Simulation summary

According to DFT (PBEsol), Ca4P2ClBr [P2/m] has a formation energy of -1.68 eV atom⁻¹.